DFT results

Within Boltzmann equation in the hybrid HSE06, CdSiAsP (I212121) is found to have an off-diagonal fraction κOD/κL at 300 K from phonon Boltzmann transport at the HSE06 level of 0.71 %, a κph anisotropy ratio (max/min, 300 K, HSE06-BTE) of 1.08, a lattice thermal conductivity along the least conductive direction at 300 K (BTE, HSE06) of 9.07 W m-1 K-1, an average phonon linewidth as a percentage of frequency at 300 K from a BTE calculation at the HSE06 level of 0.96 % and an average lattice thermal conductivity at 300 K (HSE06) of 9.5 W m-1 K-1.
Within HSE06 hybrid DFT, MgHg2O3 (Cmc21) is found to have a calculated smallest valence-to-conduction band separation at the same k-point of 0.86 eV.
Within r2SCAN meta-GGA, Zn3O(SO4)2 (P21/m) is found to have a density ρ of 3.89 g/cm^3, a decomposition energy (negative if stable) of 6 meV/atom and a cohesive energy of the solid of 4.13 eV atom⁻¹.
Cu3Ru4O12 (Im-3) was studied in r2SCAN meta-GGA, where its net spin moment equals 0.37 μ_B/atom.
Within r²SCAN+U, BaV4O9 (P2/c) is found to have a formation energy of -2.67 eV atom⁻¹.
Within r2SCAN meta-GGA, NaYIrO4 (P21/c) (remark: the magnetic order is undecided) is found to have a maximum atomic magnetic moment μ_max of 0.36 μ_B, a saturation magnetic polarisation Js of 0.13 T and an E(lowest non-FM order) − E(FM) of 2 meV per magnetic atom.
Within r2SCAN meta-GGA, Rh2SnSb (Pmc21) is found to have a signed spin polarisation of the current (majority +, minority −) of 0.00 %, a minimum plasma energy ħω_p over all directions of 2.64 eV, a maximum plasma frequency over all directions of 4.68 eV, a ρλ product of 29.4 10⁻¹⁶ Ω m², a best-axis ρλ product of 16.7 10⁻¹⁶ Ω m² and a (ρλ)_max (worst axis) of 54.9 10⁻¹⁶ Ω m².
Within r2SCAN meta-GGA, TlThVTe5 (Pmma) is found to have a volume of 33.4 Å3/atom.
W7MoSe16 (P-6m2) was studied in HSE06, on the structure from r²SCAN+rVV10, where its ion-clamped dielectric constant from the HSE06 hybrid functional equals 11.49.
Within HSE06 hybrid DFT, π-ErBO3 (remark: 4f moments left out) is found to have a net spin moment of 0.00 μ_B/atom.
RbZn4P3 (P4/mmm) was studied in r²SCAN+rVV10, where its formation energy equals -0.40 eV atom⁻¹.
Ca2Ni3O8 (C2/m) was studied in r²SCAN, at 300 K with vibrations, where its mean atomic volume at T = 300 K (r²SCAN, lattice vibrations included) equals 11.16 Å3/atom.
Within r2SCAN meta-GGA, ScMo2O6 (P42/mnm) is found to have a density ρ of 5.34 g/cm^3, a decomposition energy (negative if stable) of 57 meV/atom, a cohesive energy of the solid of 6.13 eV atom⁻¹ and an electronic DOS g(EF) of 0.16 per eV per atom.
Within DFT (PBEsol), AgZn2InTe4 (I-42m) (temperature: 300) is found to have a maximum directional κ_lat at T = 300 K from the phonon BTE with PBEsol force constants of 4.41 W m-1 K-1, an average κL at 300 K without isotope scattering (PBEsol, phonon BTE) of 4.37 W m-1 K-1, a PBEsol-BTE ratio of four-phonon to total scattering for heat-transporting modes at T = 300 K of 23.0 %, a phonon mean free path at 50% cumulative lattice thermal conductivity at 300 K (BTE, PBEsol) of 129.6 nm, a PBEsol lattice thermal conductivity κa at T = 300 K from the Peierls–Boltzmann equation of 4.41 W m-1 K-1 and a lattice thermal conductivity along the b axis at 300 K from the Boltzmann transport equation with PBEsol of 4.41 W m-1 K-1.
Sc4BS3 (R-3m) was studied in r2SCAN meta-GGA, where its bulk elastic modulus equals 98 GPa.
Zn3In2Se6 (R3) was studied in phonons at Γ and the response to a field (r²SCAN), where its static permittivity entered in the AMSET transport calculation equals 10.3 and its effective energy of the polar optical phonons equals 24 meV.
Within HSE06 hybrid DFT, SrLaInO4 (Pca21) is found to have a calculated bandgap of 4.34 eV.
TaCo2B2(103) surface (I4/mmm) (treated as non-magnetic) was studied in r2SCAN meta-GGA, where its surface energy γ equals 3.18 J/m^2.
Within DFT (PBEsol), Ba4SI3 (P2/c) (wavelength: 1550, thickness: 10) is found to have a CIELAB a* of 26, a b* component in CIE L*a*b* color space of 45, a C* value in CIELAB colour space of 52, a flat-surface solar absorptance of 50 %, a visible light transmission (VLT) at 10 nm film thickness of 87 % and a width of the photon-energy range with indefinite permittivity of 0.00 eV.
LaTaSi3 (P63/mmc) was studied in r2SCAN meta-GGA, where its net spin moment equals 0.00 μ_B/atom.
Within r2SCAN meta-GGA, Cu2CdSiS4 (I-42m) (remark: without LO-TO splitting) is found to have a maximum zone-center phonon frequency (no LO-TO splitting) of 507 1/cm.
PuPb2 (I41/amd) was studied in r2SCAN meta-GGA, where its density ρ equals 12.60 g/cm^3, its decomposition energy (negative if stable) equals 19 meV/atom, its cohesive energy of the solid equals 3.33 eV atom⁻¹ and its electronic DOS g(EF) equals 1.01 per eV per atom.
Within r²SCAN+rVV10, Sc3Si5 (P-62m) is found to have a net spin moment of 0.00 μ_B/atom.
Within r²SCANh, Ba3GeO4 (Pmn21) is found to have a volume of 20.3 Å3/atom.